Calculated properties

MgHf2N3 in P-3m1, #164
functional: r2SCAN, from the optical spectrum
free-carrier plasma energy: 4.65 eV

PbPtSe3 in P21/m, #11
functional: r2SCAN+rVV10
calculated energy band gap: 0.00 eV

Gd2AlSbO7 in Imma
functional: r2SCAN
shear modulus of elasticity: 107 GPa
Young's modulus: 271 GPa

Ta2WMo3 in P4mm
functional: r2SCAN, harmonic
lowest Γ-point optical phonon frequency (r2SCAN, negative if imaginary): 87 cm⁻¹
max. phonon frequency at q = 0 (r2SCAN, without NAC): 276 cm⁻¹
lowest r2SCAN phonon frequency at zone-boundary points q = G/2 (negative if imaginary): 44 cm⁻¹
r2SCAN imaginary soft-mode frequency (most negative value, 0 if none): 0 cm⁻¹
phonon cutoff frequency from r2SCAN: 276 cm⁻¹
average phonon frequency ⟨ω⟩ calculated with r2SCAN: 182 cm⁻¹

Cs6AuCd in Amm2, #38
functional: r2SCAN+rVV10
remark: the magnetic order is undecided
maximum on-site magnetic moment: 0.03 Bohr magnetons
μ_0M_s: 0.01 T
modulus of the electron spin polarization P(E_F): 13 %

Ru7IrO16(0 1 0) in Immm, #71
functional: r2SCAN
work function φ: 5.66 eV

PdBr2 in Pnnm
functional: r2SCAN
compression modulus: 12 GPa

Mg2InSbTe2 in P3m1, carriers: holes
functional: HSE06 with spin-orbit coupling where it matters, averaged at 300 K, over all directions
average hole effective mass (HSE06): 0.22 mₑ

CeHfAsO6 in P312, #149
functional: r2SCAN
compression modulus: 152 GPa

9R-silicon
functional: r2SCAN, Reuss's bound at 300 K
B_R (300 K, r2SCAN): 94.9 GPa
experimental value: Si (cubic): bulk modulus 97.8 GPa (single crystal, 293 K, from single-crystal elastic constants)

ZnTiMoO6 in P21212
functional: r2SCANh, of the electrons alone, at long wavelengths
n: 2.282
refractive index anisotropy (Δn): 0.099

TaO(AsO4) in Pnma, #62, (1 0 0) face
functional: r2SCAN
E_vac − E_VBM: 8.98 eV